Q: What does HSE06 give for BaSrY₂O₅ in Cm, No. 8 (remark: doubtful: it includes the strain energy of another functional's geometry)?
A: The mixing energy relative to Ba₂Y₂O₅ and Sr₂Y₂O₅ in the C2/m structure is 7.003 meV atom⁻¹.